Simulation summary

When Si(OSiH3)F2–OSiH3 + H2O (aqueous Si–O cleavage assisted by NH3, SiO2 cluster model) (microsolvated by 3 extra waters, 1 mol/L etchant, associative route) is calculated with LC-ωPBE-D3(BJ)/SMD//B3LYP-D4 (remark: this method missed its lab check), the Gibbs energy of the reactant complex relative to the separated reactants (25 °C) is 32.3 kJ/mol, the Gibbs energy of the first transition state relative to the separated reactants (Si-O forms and H transfer, 25 °C) is 41.2 kJ/mol, the Gibbs energy of the intermediate relative to the separated reactants (adduct, 25 °C) is -15.1 kJ/mol, the Gibbs energy of the second transition state relative to the separated reactants (Si-O breaks, 25 °C) is 43.2 kJ/mol and the Gibbs energy of the product complex relative to the separated reactants (25 °C) is -9.9 kJ/mol. When the aqueous cleavage of the Si-N bond of Si(NHSiH3)2(OH)-NHSiH3 (a cluster model of silicon nitride) by water (3 further explicit waters, in pure water, direct path with no adduct) is calculated with LC-ωPBE-D3(BJ)/SMD//B3LYP-D4 (remark: this method missed its lab check), the Gibbs energy of the reactant complex relative to the separated reactants (25 °C) is 20.0 kJ/mol, the Gibbs energy of the transition state relative to the separated reactants (Si-O forms, Si-N breaks and 3 H transfers, 25 °C) is 101.8 kJ/mol and the Gibbs energy of the product complex relative to the separated reactants (25 °C) is -13.7 kJ/mol. We ran ωB97M-V/C-PCM//B3LYP-D4 on HF2⁻-mediated Ge–O cleavage of Ge(OH)3-OSi(OH)3, a cluster model of oxidized SiGe, in aqueous solution (microsolvated by 3 extra waters, 1 mol/L etchant, associative route) (remark: this method missed its lab check) and found that its Gibbs energy of the reactant complex relative to the separated reactants (25 °C) is 2.7 kJ/mol, its Gibbs energy of the first transition state relative to the separated reactants (Ge-F forms, 25 °C) is 8.4 kJ/mol, its Gibbs energy of the intermediate relative to the separated reactants (adduct, 25 °C) is -5.7 kJ/mol, its Gibbs energy of the second transition state relative to the separated reactants (Ge-O breaks and H transfer, 25 °C) is 13.8 kJ/mol and its Gibbs energy of the product complex relative to the separated reactants (25 °C) is -21.9 kJ/mol. We ran r²SCAN-D4/SMD//B3LYP-D4 on the reaction of H2SO4 with Si(OH)F2–OSiH3 (model compound for SiO2) that cleaves the Si–O linkage in aqueous solution (3 additional explicit water molecules, 1 M preassociated etchant, associative pathway) (remark: this method missed its lab check) and found that its Gibbs energy of the reactant complex relative to the separated reactants (25 °C) is 13.4 kJ/mol, its Gibbs energy of the first transition state relative to the separated reactants (Si-O forms, 25 °C) is 39.4 kJ/mol, its Gibbs energy of the first intermediate relative to the separated reactants (adduct, 25 °C) is 35.9 kJ/mol, its Gibbs energy of the second intermediate relative to the separated reactants (adduct, 25 °C) is 62.5 kJ/mol, its Gibbs energy of the third transition state relative to the separated reactants (Si-O breaks, 25 °C) is 67.8 kJ/mol and its Gibbs energy of the product complex relative to the separated reactants (25 °C) is 37.7 kJ/mol. When the HF-induced splitting of the Si–N bond in a water-solvated silicon nitride cluster (Si(NH2)3-NHSiH3) (microsolvated by 3 extra waters, 1 mol/L etchant, associative route) is calculated with ωB97M-V/C-PCM//B3LYP-D4 (remark: this method missed its lab check), the Gibbs energy of the reactant complex relative to the separated reactants (25 °C) is 12.0 kJ/mol, the Gibbs energy of the first transition state relative to the separated reactants (Si-F forms, 25 °C) is 20.5 kJ/mol, the Gibbs energy of the first intermediate relative to the separated reactants (adduct, 25 °C) is -41.2 kJ/mol, the Gibbs energy of the second intermediate relative to the separated reactants (adduct, 25 °C) is 16.3 kJ/mol, the Gibbs energy of the third transition state relative to the separated reactants (H transfer, 25 °C) is 23.1 kJ/mol and the Gibbs energy of the third intermediate relative to the separated reactants (adduct, 25 °C) is -0.3 kJ/mol. We ran ωB97M-V/C-PCM//B3LYP-D4 on the aqueous cleavage of the Si-O bond of Si(OSiH3)(OH)2-OSiH3 (a cluster model of SiO2) by HF with H3O⁺ (3 further explicit waters, etchant at 1 mol/L, its parts already together, associative path) (remark: this method missed its lab check) and found that its Gibbs energy of the reactant complex relative to the separated reactants (25 °C) is 35.1 kJ/mol, its Gibbs energy of the first transition state relative to the separated reactants (Si-F forms and 3 H transfers, 25 °C) is 78.0 kJ/mol, its Gibbs energy of the first intermediate relative to the separated reactants (adduct, 25 °C) is 22.2 kJ/mol, its Gibbs energy of the second transition state relative to the separated reactants (H transfer, 25 °C) is 61.3 kJ/mol, its Gibbs energy of the second intermediate relative to the separated reactants (adduct, 25 °C) is 53.5 kJ/mol and its Gibbs energy of the third transition state relative to the separated reactants (H transfer, 25 °C) is 52.8 kJ/mol. We ran ωB97M-V/SMD//B3LYP-D4 on Nb-N bond breaking by aqueous H3PO4 etchant on surface-oxidized Nb nitride (surface cluster model NbO(OH)2-NHNbO(OH)2) (extra explicit waters: 3, etchant: 1 M, path: new group binds to the metal first) (remark: this method missed its lab check; includes the metal's uptake of water; the metal may hold too few waters; forms with a further bridge, which can be much lower, were left out) and found that its Gibbs energy of the reactant complex relative to the separated reactants (25 °C) is -32.8 kJ/mol, its Gibbs energy of the first transition state relative to the separated reactants (Nb-O forms, 25 °C) is -19.0 kJ/mol, its Gibbs energy of the first intermediate relative to the separated reactants (with the bond whole and a new group other than water on the metal, 25 °C) is -36.7 kJ/mol, its Gibbs energy of the second transition state relative to the separated reactants (H transfer, 25 °C) is -33.5 kJ/mol, its Gibbs energy of the second intermediate relative to the separated reactants (with the bond whole and a new group other than water on the metal, 25 °C) is -87.0 kJ/mol and its Gibbs energy of the third transition state relative to the separated reactants (Nb-O forms, 25 °C) is -68.7 kJ/mol. When the wet-chemical oxidation of the Ge-Ge bond in a GeH(GeH3)(OH)-GeH3 cluster representing germanium by aqueous HO2⁻ (microsolvated by 3 additional waters, 1 mol/L etchant, concerted oxidation) is calculated with ωB97M-V/C-PCM//B3LYP-D4 (remark: this method missed its lab check), the Gibbs energy of the reactant complex relative to the separated reactants (25 °C) is 6.3 kJ/mol, the Gibbs energy of the transition state relative to the separated reactants (2 Ge-O bonds form, Ge-Ge breaks, O-O breaks and H transfer, 25 °C) is 67.4 kJ/mol and the Gibbs energy of the product complex relative to the separated reactants (25 °C) is -350.6 kJ/mol. We ran ωB97M-V/SMD//B3LYP-D4 on the aqueous cleavage of the Ga-N bond of [Ga(OH)3-NH2]⁻ (a cluster model of GaN in an alkali) by acid hydrolysis with H3O⁺ (3 more waters included explicitly, 1 mol dm⁻³ etchant, proceeds by hydrolysis) (remark: this method missed its lab check; includes the metal's uptake of water; the metal may hold too few waters) and found that its Gibbs energy of the reactant complex relative to the separated reactants (25 °C) is -96.3 kJ/mol, its Gibbs energy of the transition state relative to the separated reactants (Ga-N breaks, 25 °C) is -57.4 kJ/mol and its Gibbs energy of the product complex relative to the separated reactants (25 °C) is -91.4 kJ/mol. When the reaction of HCl with Ga(OH)2(H2O)–PH2 (model compound for GaP) that cleaves the Ga–P linkage in aqueous solution (via initial addition of the incoming ligand to the metal, 1 M etchant as a preformed complex, 3 added explicit waters) is calculated with DLPNO-CCSD(T)/CBS//B3LYP-D4 plus ωB97M-V/SMD solvation (remark: this method missed its lab check; includes the metal's uptake of water; the metal may hold too few waters), the Gibbs energy of the reactant complex relative to the separated reactants (25 °C) is -27.0 kJ/mol, the Gibbs energy of the first intermediate relative to the separated reactants (with the bond whole and a new group other than water on the metal, 25 °C) is -56.2 kJ/mol, the Gibbs energy of the second transition state relative to the separated reactants (3 H transfers, 25 °C) is 18.2 kJ/mol, the Gibbs energy of the second intermediate relative to the separated reactants (with the bond whole and a new group other than water on the metal, 25 °C) is -29.6 kJ/mol and the Gibbs energy of the product complex relative to the separated reactants (25 °C) is -38.9 kJ/mol. We ran ωB97M-V/SMD//B3LYP-D4 on the aqueous cleavage of the Si-O bond of SiH(SiH3)2-OH (a cluster model of silicon) by HF with H3O⁺ (3 further explicit waters, etchant at 1 mol/L, its parts already together, associative path) (remark: this method missed its lab check) and found that its Gibbs energy of the reactant complex relative to the separated reactants (25 °C) is 26.7 kJ/mol, its Gibbs energy of the first transition state relative to the separated reactants (Si-F forms and 3 H transfers, 25 °C) is 43.1 kJ/mol, its Gibbs energy of the intermediate relative to the separated reactants (adduct, 25 °C) is 17.5 kJ/mol and its Gibbs energy of the product complex relative to the separated reactants (25 °C) is 1.1 kJ/mol. When the aqueous cleavage of the Si-O bond of Si(OH)3-OAs(OH)2 (a cluster model of arsenic-doped oxide) by water (associative pathway in pure water, 3 extra explicit H2O) is calculated with r²SCAN-D4/SMD//B3LYP-D4 (remark: this method missed its lab check), the Gibbs energy of the reactant complex relative to the separated reactants (25 °C) is -0.8 kJ/mol, the Gibbs energy of the first transition state relative to the separated reactants (Si-O forms, 25 °C) is 49.9 kJ/mol, the Gibbs energy of the first intermediate relative to the separated reactants (adduct, 25 °C) is 44.0 kJ/mol, the Gibbs energy of the second intermediate relative to the separated reactants (adduct, 25 °C) is 62.0 kJ/mol, the Gibbs energy of the third transition state relative to the separated reactants (Si-O breaks and H transfer, 25 °C) is 67.4 kJ/mol and the Gibbs energy of the product complex relative to the separated reactants (25 °C) is 2.8 kJ/mol. We ran ωB97M-V/C-PCM//B3LYP-D4 on the H3PO4-aided reaction of Si(NH2)3-N(SiH3)2 (SiN cluster model) with liquid water to break the Si-N bond (microsolvated by 3 extra waters, 1 mol/L etchant, associative route) (remark: this method missed its lab check) and found that its Gibbs energy of the reactant complex relative to the separated reactants (25 °C) is 15.7 kJ/mol, its Gibbs energy of the first transition state relative to the separated reactants (Si-O forms, 25 °C) is 21.6 kJ/mol, its Gibbs energy of the first intermediate relative to the separated reactants (adduct, 25 °C) is -1.1 kJ/mol, its Gibbs energy of the second transition state relative to the separated reactants (2 H transfers, 25 °C) is 10.2 kJ/mol, its Gibbs energy of the second intermediate relative to the separated reactants (adduct, 25 °C) is -41.3 kJ/mol and its Gibbs energy of the third intermediate relative to the separated reactants (adduct, 25 °C) is -18.8 kJ/mol. We ran ωB97M-V/C-PCM//B3LYP-D4 on the aqueous cleavage of the Si-O bond of Si(OSi(OH)3)2F-OSi(OH)3 (a cluster model of SiO2) by HF (3 further explicit waters, etchant at 1 mol/L, associative path) (remark: this method missed its lab check) and found that its Gibbs energy of the reactant complex relative to the separated reactants (25 °C) is 20.8 kJ/mol, its Gibbs energy of the first transition state relative to the separated reactants (Si-F forms and H transfer, 25 °C) is 63.2 kJ/mol, its Gibbs energy of the first intermediate relative to the separated reactants (adduct, 25 °C) is 44.9 kJ/mol, its Gibbs energy of the second transition state relative to the separated reactants (H transfer, 25 °C) is 51.3 kJ/mol, its Gibbs energy of the second intermediate relative to the separated reactants (adduct, 25 °C) is 42.4 kJ/mol and its Gibbs energy of the third transition state relative to the separated reactants (Si-O breaks, 25 °C) is 43.6 kJ/mol. We ran PBE0-D3(BJ)/SMD//B3LYP-D4 on hydrolytic cleavage of the silicon–oxygen bond of the SiO2 model compound Si(OSiH3)(OH)F-OSiH3 by H3O⁺ in aqueous acid (microsolvated by 3 extra waters, 1 mol/L etchant, associative route) (remark: this method missed its lab check; probably too high, as the hydronium must stay beside the bond) and found that its Gibbs energy of the reactant complex relative to the separated reactants (25 °C) is 34.2 kJ/mol, its Gibbs energy of the first transition state relative to the separated reactants (Si-O forms, 25 °C) is 67.5 kJ/mol, its Gibbs energy of the first intermediate relative to the separated reactants (adduct, 25 °C) is 69.0 kJ/mol, its Gibbs energy of the second transition state relative to the separated reactants (2 H transfers, 25 °C) is 80.8 kJ/mol, its Gibbs energy of the second intermediate relative to the separated reactants (adduct, 25 °C) is 78.4 kJ/mol and its Gibbs energy of the third transition state relative to the separated reactants (Si-O breaks, 25 °C) is 81.1 kJ/mol. We ran r²SCAN-D4/SMD//B3LYP-D4 on the aqueous oxidation of the Si-Si bond of SiH(OH)-Si on an edge of a ten-atom cage cut from silicon and capped with H, as on a (100) face (a cluster model of silicon) by HO2⁻ (3 further explicit waters, etchant at 1 mol/L, multistep oxidation) (remark: this method missed its lab check) and found that its Gibbs energy of the reactant complex relative to the separated reactants (25 °C) is -21.6 kJ/mol, its Gibbs energy of the first transition state relative to the separated reactants (Si-O forms, 25 °C) is 17.8 kJ/mol, its Gibbs energy of the intermediate relative to the separated reactants (adduct, 25 °C) is -0.7 kJ/mol, its Gibbs energy of the second transition state relative to the separated reactants (Si-O forms, Si-Si breaks, O-O breaks and H transfer, 25 °C) is -18.6 kJ/mol and its Gibbs energy of the product complex relative to the separated reactants (25 °C) is -507.0 kJ/mol.